Simulation summary

formula	functional	remark	energy change of the surface reaction, each species adsorbed on its own [eV]
the reaction OOH* → O2* + H* on Rh(111)	optB88-vdW//rev-vdW-DF2	not checked against measurements; a bond is so stretched that an adsorbate may be little more than its pieces	-0.38